| Formula | Space group | Case | Theory | Remark | Work function [eV] |
|---|---|---|---|---|---|
| (11-20) PdNi3In6 surface | P3m1, no. 156 | 6.6 Å thick film | PBEsol | - | 4.43 |
| (100) SrPd2GaSn surface | P4/nmm, no. 129 | 9.2 Å thick film | r2SCAN | - | 3.72 |
| (010) CaLa2Ni4Ga2 surface | C2/m, no. 12 | 8.3 Å thick film | HSE06 | - | 3.07 |
| Ca3La4 | - | (101)-oriented slab, t_film ≈ 11 Å, surface ∥ parent {771}_cubic, outermost Ca → Ba | BLYP | - | 1.15 |
| RhIn2 | - | (10-10)-oriented slab, thickness ≈ 13 Å | HSE12s | - | 4.17 |
| (0001) V4Mo surface | R-3m, no. 166 | 8.7 Å thick film | HSE06 | - | 3.75 |
| La3Ru2Cu4 | C2/m | (010) surface, 8.4 Å film | vdW-DF3-opt2 | - | 3.64 |
| PtB | - | (11-20)-oriented slab, thickness of about 9 Å, with substitution of the outermost Pt by Ni | HSE06 | - | 4.83 |
| ScHfZn2 | - | (110)-oriented slab, thickness of about 9 Å, with substitution of the outermost Hf by Zr | BEEF-vdW | - | 4.05 |
| (001) TiV3 surface | P4/nmm, no. 129 | 12.5 Å thick film | vdW-DF-C09 | - | 2.85 |
| (11-20) Mo3Ru5 surface | P-6m2, no. 187 | 6.8 Å thick film | BEEF-vdW | - | 4.43 |
| TaW4Mo4 | - | (100)-oriented slab, ~10 Å thick, indexed on the ordered crystal's axes, outermost Mo replaced by Cr | r2SCAN | - | 3.87 |
| BaNi2Ge | P63/mmc | (10-10) surface, 10.7 Å film | PBEsol | - | 3.14 |
| (100) K2PdTe2 surface | Immm, no. 71 | 6.0 Å thick film | r2SCAN | doubtful | 3.60 |
| PdAuSb2 | - | (10-10)-oriented slab, thickness of about 15 Å, with substitution of the outermost Sb by As | r2SCAN | - | 4.90 |
| (110) CoAg2Al2 surface | I4mm, no. 107 | 14.6 Å thick film | vdW-DF2 | doubtful | 4.85 |